First-principles data

A Ti atom (in C9H24N3Ti; bonded to 3 N, and to O of the surface) of the adsorbed product of the step O-H* + Ti(NEtMe)4 → O-Ti(NEtMe)3* + HNEtMe on hydroxylated (001) surface of anatase TiO2 with 4.7 terminal OH groups per nm² (surface concentration Γ = 0.78 nm⁻²) was studied in PBEsol ΔSCF on r2SCAN+rVV10 geometries (remark: its lab check passed, but had no case like this; the real surface's full reconstruction is left out; the product may have lower forms; less sure for a transition metal in a compound), where its Ti 2p3/2 CLS relative to the substrate component equals -2.43 eV.
Within RPBE ΔSCF on r2SCAN+rVV10 geometries, a surface Ti atom (bonded to 8 Si, and to N of the adsorbate; 0.1 Å above the adsorbate-free surface's top heavy atom; one of 2 alike) beside intact adsorbed HfCp(NMe2)3 on clean (001) face of TiSi2 in the C54 structure (surface concentration Γ = 0.64 nm⁻²) (remark: its lab check passed, but had no case like this; the thin slab distorts; the surface is metastable, as it has a lower form; partly dissociated, with a bond stretched by over 18%; at best metastable, as a reacted form is lower) is found to have a Ti 2p3/2 CLS relative to the substrate component of 0.68 eV.
Within PBEsol ΔSCF on r2SCAN+rVV10 geometries, a surface Ti atom (bonded to H and 5 N; 0.1 Å above the adsorbate-free surface's top heavy atom) beside the adsorbed product of the step SiH4 → SiH3* + H* on clean TiN(100) (surface concentration Γ = 0.86 nm⁻²) (remark: its lab check passed, but had no case like this; the program warned about the relaxation's electronic state; the product may have lower forms) is found to have a Ti 2p3/2 CLS relative to the substrate component of 0.12 eV.